Computed values

1. GaIn₂Se₃ [P1]: r2SCAN hole mass (harmonic mean over directions) 0.253 m_e
2. CdPbSSe [R3m]: BLYP hole mass (harmonic mean over directions) 0.322 m_e
3. SnGe2SiO8 [C2]: r2SCAN hole mass (harmonic mean over directions) 3.094 m_e
4. MgZn3Te4 [P-43m]: RPBE hole mass (harmonic mean over directions) 0.239 m_e, energy of mixing from ZnTe and MgTe in the F-43m structure 12.10 meV/atom